Computed values

We ran HSE06 ΔSCF on r²SCAN+rVV10 geometries on a surface Ge atom (bonded to 3 Ge, and to F of the adsorbate; 0.6 Å below the adsorbate-free surface's top heavy atom) beside reacted SF4 (split into F2S (on Ge) and 2 × F (on Ge)) on bare Ge(100), with buckled dimers (p(2×2)) (coverage 0.78 per nm²) (remark: its lab check passed, but had no case like this; a 3p hole stands in for the 3d one; other products may be lower) and found that its core-level Ge 3d5/2 binding energy (from the vacuum level of the adsorbate-free surface, calibrated to one measured line) is 34.65 eV and its core-level Ge 3d5/2 binding-energy shift (relative to the substrate's own line) is 0.83 eV.